Simulation summary

compound & case & method & remark & result \\
\hline
amorphous In-Ga oxide (In:Ga = 1:1) & O atom (bonded to 3 In and 1 Ga; 3.30 Å from the defect) at an O vacancy (charge 0; the missing O was bonded to 1 In and 2 Ga; nearest metals Ga at 1.5 Å, In at 1.6 Å, Ga at 2.6 Å, Ga at 3.3 Å and In at 3.4 Å) & LAK on r²SCAN geometries & such values missed their lab check; a learned potential made the glass & ¹⁷O NMR quadrupolar coupling parameter C_Q -3.20 MHz \\
amorphous Ga-Zn mixed oxide with a molar Ga-to-Zn ratio of 2:1 & O atom (bonded to 2 Ga and 1 Zn; 3.17 Å from the defect) at interstitial H (charge -1; as H on metal; nearest metals Ga at 1.6 Å, Zn at 1.9 Å, Ga at 3.0 Å, Ga at 3.3 Å and Ga at 3.6 Å) & HSE06 on r²SCAN geometries & such values missed their lab check; a learned potential made the glass; usually not the lowest form at this charge; includes a lasting rearrangement of the glass & ¹⁷O NMR quadrupolar coupling parameter C_Q 4.77 MHz \\
amorphous oxide with a metal composition of In:Ga:Zn = 1:2:1 & O atom (bonded to 1 In, 1 Ga and 1 Zn; 3.09 Å from the defect) at an O vacancy with one H 2.4 Å away (charge -1; as H on metal; the missing O was bonded to 3 Ga; the metals nearest to the vacant site are Ga at 1.4 Å, Zn at 2.0 Å, Ga at 2.3 Å, Zn at 3.0 Å and Ga at 3.2 Å) & LAK on r²SCAN geometries & such values missed their lab check; a learned potential made the glass; metals trap two of the electrons, and in HSE06 such forms are almost never as stable as charge +1 & ¹⁷O NMR quadrupolar coupling parameter C_Q 4.15 MHz \\
amorphous In-Ga-Zn oxide (In:Ga:Zn = 2:3:1) & O atom (bonded to 2 In and 1 Ga; 2.82 Å from the defect) at an O vacancy (charge 0; the missing O was bonded to 1 In and 2 Ga; nearest metals Ga at 1.6 Å, In at 1.7 Å, Ga at 2.2 Å, Zn at 2.9 Å and In at 3.1 Å) & DFT (r2SCAN) & such values missed their lab check; a learned potential made the glass & ¹⁷O NMR quadrupolar coupling parameter C_Q 5.90 MHz; quadrupolar asymmetry 0.51 \\